Calculated properties

compound; symmetry; functional; formation energy [eV/atom]; observed
NbTc; P4/nmm, tetragonal; DFT-r2SCAN; -0.16; -
tetragonal BiOI; P4/nmm, tetragonal; HSE06+D3; -1.00; -
PtTe2; P21/c; r²SCAN+D4; -0.27; PtTe2 (P-3m1): formation enthalpy = -14 kcal/mol (298 K)
LiAsCl₆; R-3, rhombohedral; r²SCAN+rVV10; -0.97; -
PtSi₂As₂; Cc, monoclinic; DFT-r2SCAN; -0.37; -
Hg3In2Te5Br2; Amm2; r²SCAN+rVV10; -0.41; -
KLiHfTe₃; Cmcm, orthorhombic; DFT-r2SCAN; -1.14; -
PtTeSe; P3m1; r²SCAN+D4; -0.43; -
NiAs-type CoAs; -; DFT-r2SCAN; -0.16; CoAs (CoP type, Pnma): formation enthalpy = -13.6 kcal/mol (298 K)
CuHgSBr; Pna2₁, orthorhombic; r²SCAN+rVV10; -0.36; -
Be₂ThSe₄; Cccm, orthorhombic; DFT-r2SCAN; -1.31; -
K4Ca3(CO3)5; P-62m; DFT-r2SCAN; -2.19; -